{"compound": "MgK2ZnH6", "space_group": "Fm-3m", "method": "PET-MAD-S 1.6 (machine-learned potential)", "compression modulus [GPa]": 44}
{"compound": "ZnAgSr2", "space_group": "P4/mmm", "method": "MACE-MPA-0 (machine-learned potential)", "compression modulus [GPa]": 25}
{"compound": "Mg6ZnO7", "space_group": "R-3m", "method": "PBEsol", "compression modulus [GPa]": 164}
{"compound": "YBaTe2F", "space_group": "P4/mmm", "method": "PET-MAD-S 1.6+D3(BJ) (machine-learned potential)", "compression modulus [GPa]": 51}
{"compound": "HgSrCs2Cl6", "space_group": "Fm-3m", "method": "PBEsol", "compression modulus [GPa]": 28}
{"compound": "ZnAgAuHf", "space_group": "F-43m", "method": "PBEsol", "compression modulus [GPa]": 145}
{"compound": "CrHf4", "space_group": "I4/m", "method": "PBEsol", "compression modulus [GPa]": 116}
{"compound": "ZnCd2MgS3O", "space_group": "Pm", "method": "PBEsol", "compression modulus [GPa]": 71}
{"compound": "Zn2CdBeS4", "space_group": "Cm", "method": "PBEsol", "compression modulus [GPa]": 76}
{"compound": "HfZnSc2O6", "space_group": "R3", "method": "LDA+U", "compression modulus [GPa]": 191}
{"compound": "Ga2AlAsSb2", "space_group": "I-4m2", "method": "PBEsol", "compression modulus [GPa]": 68}
{"compound": "In2BNP2", "space_group": "Cm", "method": "PET-MAD-S 1.6 (machine-learned potential)", "compression modulus [GPa]": 103}
{"compound": "PbB2ZrO6", "space_group": "R-3", "method": "PBEsol", "compression modulus [GPa]": 112}
{"compound": "β-Ga2O3", "method": "r2SCAN", "compression modulus [GPa]": 184, "experiment": "bulk modulus = 202 GPa (β)"}
{"compound": "Ca6SnPbNF", "space_group": "F-43m", "method": "LDA", "compression modulus [GPa]": 55}
{"compound": "VTaMgO2F8", "space_group": "Cm", "method": "PET-OMat-S+D3(BJ) (machine-learned potential)", "compression modulus [GPa]": 27}
{"compound": "Cd4S2SeTe", "space_group": "Amm2", "method": "vdW-DF-C09", "compression modulus [GPa]": 59}
{"compound": "BaCaAg2Te2F2", "space_group": "P4mm", "method": "PBEsol", "compression modulus [GPa]": 54}
{"compound": "Ag2ZnSiTe4", "space_group": "I-4", "method": "PET-OMat-S (machine-learned potential)", "compression modulus [GPa]": 41}
{"compound": "RuBiK2O6", "space_group": "Fm-3m", "method": "SevenNet-0 (machine-learned potential)", "compression modulus [GPa]": 95}
{"compound": "K6OTe2", "space_group": "P-3m1", "method": "PET-OMat-S (machine-learned potential)", "compression modulus [GPa]": 16}
{"compound": "RuMoHf2", "space_group": "P4/mmm", "method": "PBEsol", "compression modulus [GPa]": 193}
{"compound": "Sn2Pb3Se4Te", "space_group": "R3m", "method": "PBEsol", "compression modulus [GPa]": 52}
{"compound": "KRhSSe", "space_group": "R3m", "method": "PBEsol", "compression modulus [GPa]": 64}
{"compound": "SrAl2S4", "space_group": "I422", "method": "PET-OMat-S (machine-learned potential)", "compression modulus [GPa]": 36}
{"compound": "NiVSrAs2", "space_group": "I-4m2", "method": "r2SCAN", "compression modulus [GPa]": 70}
{"compound": "CdSnSeTe", "space_group": "P6_3mc", "method": "rVV10", "compression modulus [GPa]": 23}
{"compound": "AgCd2GaTe4", "space_group": "I-42m", "method": "PBEsol", "compression modulus [GPa]": 45}
{"compound": "AuBa2O2I", "space_group": "R-3m", "method": "PBEsol", "compression modulus [GPa]": 43}
{"compound": "Bi3AuFe", "space_group": "P2_1/m", "method": "PBEsol", "compression modulus [GPa]": 64}
{"compound": "GaIn3YN5", "space_group": "R3m", "method": "PBEsol", "compression modulus [GPa]": 135}
{"compound": "Co4NiPtGa6", "space_group": "I4/mmm", "method": "PBEsol", "compression modulus [GPa]": 195}